TiPd6In [P4/mmm], neutral Ti-on-Pd antisite (next to 8 Pd and 4 Ti), 32-atom cell
functional: DFT-PBEsol
density of states N(E) averaged over approximately EF ± 0.4 eV: 0.449 states/eV per atom

triclinic NbTa2Hf3C6 [P-1, No. 2]
functional: DFT-r2SCAN
density of states N(E) averaged over approximately EF ± 0.4 eV: 0.262 states/eV per atom

monoclinic Al4Co3 [C2/m, No. 12]
functional: DFT-r2SCAN
cell length a: 6.931 angstrom
b lattice parameter: 4.001 angstrom
unit-cell parameter c: 6.803 angstrom
D_calc: 5.330 g/cm³
⟨dNN⟩: 2.408 angstrom
mean interatomic distance between aluminum and its 11 nearest neighbouring atoms: 2.604 angstrom

orthorhombic TiCs2P2 [Ibam, No. 72]
functional: DFT-PBEsol
calculated largest gap near EF: 0.389 eV
calculated HOMO-LUMO energy gap ΔEHL: 0.389 eV

Bi2SnBa, (001) film, thickness ≈ 9 Å, indices referred to the ordered cell, Sb substituted for the outermost Bi
functional: rev-vdW-DF2
density of states N(E) averaged over approximately EF ± 0.2 eV: 0.630 states/eV per atom

orthorhombic Sc5Zr3Mg6 [Amm2, No. 38]
functional: PET-MAD-S 1.6 (machine-learned potential)
K0: 51 GPa

triclinic Sn3Pb3S4Se2 [P-1, No. 2]
functional: DFT-r2SCAN
remark: doubtful: the cell's symmetry or starting geometry may have kept it from a lower structure
calculated HOMO-LUMO energy gap ΔEHL: 0.057 eV

GaMo2C MAX phase [P63/mmc, No. 194], Pd at the Ga position (Pd(Ga)), 1/8 substitution
functional: DFT-HSE06
density of states N(E) averaged over approximately EF ± 0.4 eV: 0.422 states/eV per atom